First-principles data

## dicobalt hexacarbonyl tert-butylacetylene adsorbed on bare W(110), coverage 0.67 per nm², intact
vdW-DF2 results
remark: partly dissociated, with a bond stretched by over 18%
shortest bond from adsorbate C to surface W: 2.12 Å